A neutral In-on-As antisite (next to 1 Ga and 3 In) in CuPt-ordered InGaAs2 (R3m) (28-atom cell, from the pure elements) was studied in SevenNet-0+D3(BJ) (machine-learned potential), where its formation energy E_f equals 1.34 eV. Within HSE06, a neutral Pb-on-Si antisite (site 4 of 4) in PbSi4C5 (R3m) (30-atom cell) is found to have a theoretical maximum bandgap in the neighbourhood of the Fermi energy of 1.066 eV and a theoretical HOMO-LUMO gap of 1.066 eV. Within LAK, a neutral Si vacancy (next to 5 Si and 5 W) in W2GeSi3 (Amm2) (36-atom cell, from the pure elements) (remark: doubtful: it includes the strain energy of another functional's geometry) is found to have a formation energy E_f of 2.44 eV. Vac_{Sn}⁰ (site 2 of 2) in ordered Sn₀.₂₅Ge₀.₇₅ (#156) (Ge-rich case, periodic cell with 32 atoms) was studied in r2SCAN+rVV10 (remark: doubtful: it includes the strain energy of another functional's geometry), where its formation energy E_f equals 0.80 eV.